r²SCAN predicts that AuAl₅Si₄ in Cmcm has a mass per unit volume of 3.89 g cm⁻³, an energy relative to competing phases of 73 meV atom⁻¹, a cohesive energy per atom of 4.08 eV atom⁻¹ and a density of states at the Fermi level of 0.20 per eV per atom.
r²SCAN+U predicts that Y2Mn2O5 in P-4m2 has a mass per unit volume of 4.83 g cm⁻³ and an energy relative to competing phases of 176 meV atom⁻¹.
r²SCAN gives SrZr₂VN₅ in Pnma a mass per unit volume of 5.86 g cm⁻³, an energy relative to competing phases of -16 meV atom⁻¹ and a cohesive energy per atom of 6.20 eV atom⁻¹.
r²SCAN predicts that GaNb₃N₆ in Pna2₁ has a mass per unit volume of 6.07 g cm⁻³, an energy relative to competing phases of 107 meV atom⁻¹ and a cohesive energy per atom of 5.97 eV atom⁻¹.
HSE06+D3 predicts that Cu₂Se₃ in Cmc2₁ has a mass per unit volume of 6.25 g cm⁻³.
r²SCAN+rVV10 predicts that TiTeF₈ in P2₁/c has a mass per unit volume of 3.95 g cm⁻³, an energy relative to competing phases of -14 meV atom⁻¹ and a cohesive energy per atom of 4.43 eV atom⁻¹.
r²SCAN+rVV10 predicts that CuHg₃AlO₅ in P2₁/c has a mass per unit volume of 9.80 g cm⁻³, an energy relative to competing phases of 80 meV atom⁻¹, a cohesive energy per atom of 3.58 eV atom⁻¹ and a density of states at the Fermi level of 0.10 per eV per atom.
r²SCAN+U gives CoMnF₆ in P1̄ a mass per unit volume of 3.99 g cm⁻³ and an energy relative to competing phases of 20 meV atom⁻¹.
r²SCAN predicts that Au₅Ge₃F in P4/nmm has a mass per unit volume of 11.60 g cm⁻³, an energy relative to competing phases of 176 meV atom⁻¹, a cohesive energy per atom of 3.48 eV atom⁻¹ and a density of states at the Fermi level of 0.37 per eV per atom.
r²SCAN+U predicts that Y3MnO6 in P-1 has a mass per unit volume of 5.29 g cm⁻³ and an energy relative to competing phases of 36 meV atom⁻¹.
r²SCAN gives NaRuO3 in Imma a mass per unit volume of 5.31 g cm⁻³, an energy relative to competing phases of 42 meV atom⁻¹ and a cohesive energy per atom of 4.55 eV atom⁻¹.
r²SCAN predicts that titanium aluminide (TiAl) in Pmma has a mass per unit volume of 3.84 g cm⁻³, a cohesive energy per atom of 4.56 eV atom⁻¹ and a density of states at the Fermi level of 0.474 per eV per atom. When TiAl (L1_0, P4/mmm) is measured, the cohesive energy is 4.51 eV per atom. When TiAl (P4/mmm) is measured, the density is 3.91 g/cm³.
r²SCAN+rVV10 predicts that InAlSe₃ in P6₁ has a mass per unit volume of 4.74 g cm⁻³ and a cohesive energy per atom of 3.75 eV atom⁻¹.
r²SCAN+rVV10 predicts that Ca₅P₃ in Cmcm has a mass per unit volume of 1.85 g cm⁻³, an energy relative to competing phases of 145 meV atom⁻¹, a cohesive energy per atom of 3.86 eV atom⁻¹ and a density of states at the Fermi level of 0.18 per eV per atom.
r²SCAN+rVV10 gives ZnSn3Sb2 in Pmma a mass per unit volume of 5.69 g cm⁻³, an energy relative to competing phases of 11 meV atom⁻¹, a cohesive energy per atom of 2.99 eV atom⁻¹ and a density of states at the Fermi level of 0.03 per eV per atom.
r²SCAN predicts that GeIrO3 in Pmn21 has a mass per unit volume of 9.88 g cm⁻³, an energy relative to competing phases of 259 meV atom⁻¹, a cohesive energy per atom of 5.02 eV atom⁻¹ and a density of states at the Fermi level of 0.35 per eV per atom.
r²SCAN+rVV10 predicts that Ba₂CuZrN₃ in Pmma has a mass per unit volume of 5.60 g cm⁻³, an energy relative to competing phases of 83 meV atom⁻¹ and a cohesive energy per atom of 5.19 eV atom⁻¹.
r²SCAN+rVV10 gives GaTiAsO₆ in P321 a mass per unit volume of 5.48 g cm⁻³ and a cohesive energy per atom of 5.38 eV atom⁻¹.
r²SCAN+rVV10 gives BiGaZrO5 in Cc a mass per unit volume of 7.38 g cm⁻³, an energy relative to competing phases of 38 meV atom⁻¹ and a cohesive energy per atom of 5.71 eV atom⁻¹.
r²SCAN+U gives SrCo₂GeO₆ in P3̄1m (no spin) a mass per unit volume of 5.01 g cm⁻³.
r²SCAN gives Cr3Se4 in R-3 a mass per unit volume of 4.99 g cm⁻³, an energy relative to competing phases of 113 meV atom⁻¹ and a cohesive energy per atom of 3.65 eV atom⁻¹. As measured, Cr3Se4 (monoclinic, NiAs-related, C2/m) has a density of 5.818 g/cm³ (X-ray density, X-ray diffraction).
GGA-PBEsol gives TiTaB2N in P3m1 a mass per unit volume of 9.45 g cm⁻³, an energy relative to competing phases of 91 meV atom⁻¹ and a density of states at the Fermi level of 0.10 per eV per atom.
r²SCAN predicts that Rh₂Si₃Bi in P2₁/m has a mass per unit volume of 7.62 g cm⁻³, an energy relative to competing phases of 78 meV atom⁻¹, a cohesive energy per atom of 5.02 eV atom⁻¹ and a density of states at the Fermi level of 0.22 per eV per atom.
r²SCAN gives CuSc₃O₅ in P3m1 a mass per unit volume of 4.07 g cm⁻³, an energy relative to competing phases of 75 meV atom⁻¹ and a cohesive energy per atom of 6.58 eV atom⁻¹.